Computed values

Task: estimate the HSE result for Si self-diffusion along the Σ11 (113)[1-10] symmetric tilt grain boundary in diamond-cubic Si (charge 0) (remark: not checked against measurements; not relaxed in its magnetic state).
Answer: activation energy for Si vacancy migration along [11̄0] 1.59 eV and activation energy for Si vacancy migration along [332̄] 1.59 eV